At the rev-vdW-DF2 level, an ordered monolayer of the thiol C8H18S (R-SH → RS* + ½ H2, R = octyl) on adsorbate-free Cu(100) surface (5.26 molecules per nm², 2 per cell) (remark: without the metal adatoms that real thiolates bind) shows a N_gauche in the tails of 0 per cell, a mean number of surface anchoring bonds of 4 per molecule and an average adsorbate–substrate bond length d(S–Cu) of 2.40 Å.